Calculated properties

According to optB88-vdW//rev-vdW-DF2, the reaction chd* → cyclo[CH2CHCHCHCHCH]* + H* on Si-terminated tetragonal MoSi2(112) (chd: 1,3-cyclohexadiene) (remark: the same calculation in rev-vdW-DF2 missed its lab check) has an activation barrier from the adsorbed reactant of 1.41 eV and an energy of the transition state relative to the gas-phase reactant of -0.60 eV.
According to optB88-vdW//rev-vdW-DF2, CH2C(a) → CHC(a) + H(a) on CoSi(100)-Co/Si (remark: the same calculation in rev-vdW-DF2 missed its lab check) has an activation barrier from the adsorbed reactant of 0.92 eV.
According to optB88-vdW//rev-vdW-DF2, the reaction CH2CHCHCCH2* → CH2CCHCCH2* + H* on Ni/Si-terminated NiSi(010) (axes b < a < c) (remark: the same calculation in rev-vdW-DF2 missed its lab check; only an estimate, as no saddle converged) has an activation barrier from the adsorbed reactant of 1.10 eV and an energy of the transition state relative to the gas-phase reactant of -2.17 eV.
At the optB88-vdW//rev-vdW-DF2 level, cyclo[C(CHCH2)CHCH(O)CHCHCH]* → cyclo[C(CCH2)CHCH(O)CHCHCH]* + H* on Mo(111) (remark: the same calculation in rev-vdW-DF2 missed its lab check) shows an activation barrier from the adsorbed reactant of 0.87 eV.
At the optB88-vdW//rev-vdW-DF2 level, the reaction TaH(Cp)* → Ta(Cp)* + H* on N-terminated ε-TaN(10-11) (remark: the same calculation in rev-vdW-DF2 missed its lab check) shows an activation barrier from the adsorbed reactant of 0.57 eV.
At the RPBE//rev-vdW-DF2 level, surface decomposition of (CH3)3CNH2* to (CH3)3CNH* + H* on the Si termination of TaSi2(10-12) shows an activation barrier from the adsorbed reactant of 1.21 eV and an energy of the transition state relative to the gas-phase reactant of 0.83 eV.
At the RPBE//rev-vdW-DF2 level, decomposition of adsorbed Si(CH3)2 to adsorbed SiCH3 and adsorbed CH3 on the Cu(111) surface shows an activation barrier from the adsorbed reactant of 1.15 eV.
According to RPBE//rev-vdW-DF2, the reaction Al(acac)Cl* → Al(acac)* + Cl* on Al-terminated θ-CuAl2(001) (acac: acetylacetonate) (remark: the surface itself rearranges) has an activation barrier from the adsorbed reactant of 0.91 eV.
At the RPBE//rev-vdW-DF2 level, the reaction Ir(MeCp)(cod)* → Ir(cyclo[C(CH2)CHCHCHCH])(cod)* + H* on Ir(111) (cod: 1,5-cyclooctadiene) (remark: the reactant is unbound in this method, so this means little) shows an activation barrier from the adsorbed reactant of 0.61 eV.
According to rev-vdW-DF2, decomposition of adsorbed Ru(CH2CHCHCH)(CO)3 to adsorbed Ru(CO)3 and adsorbed CH2CHCHCH on the Ru(0001) surface (remark: this method missed its lab check; the barrier may be far too high, as the path may not begin at the reactant's lowest pose) has an activation barrier from the adsorbed reactant of 0.56 eV.
At the rev-vdW-DF2 level, the reaction Al(CH3CH(CH2)CH3)2(Cp)* → Al(CH3CH(CH2)CH3)(Cp)* + CH3CH(CH2)CH3* on Al-terminated γ-TiAl(110) (remark: this method missed its lab check; the saddle has no imaginary mode on a rigid slab) shows an activation barrier from the adsorbed reactant of 0.02 eV and an energy of the transition state relative to the gas-phase reactant of -0.87 eV.
According to r2SCAN+rVV10//rev-vdW-DF2, the reaction Mo(NH2)F4* → Mo(NH2)F3* + F* on Mo/N-terminated β-Mo2N(001) (remark: the same calculation in rev-vdW-DF2 missed its lab check; may include the slab's own magnetism) has an activation barrier from the adsorbed reactant of 0.94 eV.
At the rev-vdW-DF2 level, the reaction Al(CH3CH(CH2)CH3)2(Me-amd)* → Al(CH3CH(CH2)CH3)(Me-amd)* + CH3CH(CH2)CH3* on Al-terminated RuAl(100) (Me-amd: N,N'-dimethylacetamidinate) (remark: this method missed its lab check) shows an activation barrier from the adsorbed reactant of 0.61 eV and an energy of the transition state relative to the gas-phase reactant of -1.26 eV.
At the RPBE//rev-vdW-DF2 level, the surface reaction CH3OH* → CH3O* + H* on the Si-terminated PtSi(011) surface (axes b < a < c) shows an activation barrier from the adsorbed reactant of 0.37 eV and an energy of the transition state relative to the gas-phase reactant of 0.12 eV.
At the r2SCAN+rVV10//rev-vdW-DF2 level, CH3NC(CH3)(O)NCH3* → Me-amd* + O* on the Rh(111) surface (Me-amd: N,N'-dimethylacetamidinate) (remark: the same calculation in rev-vdW-DF2 missed its lab check; the slab's lower magnetic state isn't used) shows an activation barrier from the adsorbed reactant of 0.53 eV.
At the rev-vdW-DF2 level, cyclo[C(CCH)CHCHCHCH]* → cyclo[C(CCH)CCHCHCH]* + H* on Al/Ir-terminated IrAl(110) (remark: this method missed its lab check) shows an activation barrier from the adsorbed reactant of 0.55 eV.